DFT results

formula	space group	theory	remark	electron effective mass m* [m_e]
monoclinic CuCdScS$_3$	Cm	DFT-r2SCAN	doubtful	0.38
rhombohedral Na$_2$Li$_2$BaP$_2$	R$\bar{3}$m	WC	-	0.36
monoclinic Cu$_2$Ga$_2$STe$_3$	C2	DFT (LDA)	-	0.05
Na3VO8	I-42m	DFT-PBEsol	-	2.70
SrMgC4	Cmmm	DFT-r2SCAN	-	0.50
stannite CZSiS	-	DFT-PBEsol	-	0.20
orthorhombic Sr$_2$MgP$_2$	Cmc2$_1$	DFT-r2SCAN	-	0.39
tetragonal Na$_2$ScGaS$_4$	I$\bar{4}$	DFT-r2SCAN	-	0.87
tetragonal MgAu$_2$S$_4$	I4$_1$/a	DFT-r2SCAN	doubtful: two programs disagree under PBEsol	1.14
K2I3Cl	P-1	MS0	doubtful	0.80
rhombohedral Li$_3$SbS$_3$Te	R3m	DFT-HSE06	-	0.59
orthorhombic CsTlGeCl$_5$Br	Imm2	DFT-PBEsol	-	0.48
ZnSc2O4	Fd-3m	mBJ	-	0.76
monoclinic Sr$_2$LaTaO$_6$	C2/m	DFT-r2SCAN	-	0.80
InAl2GaP2Sb2	Pm	r²SCAN+D3(BJ)+SOC	-	0.18
tetragonal Cu$_2$MnI$_4$	I$\bar{4}$2m	HISS	-	0.29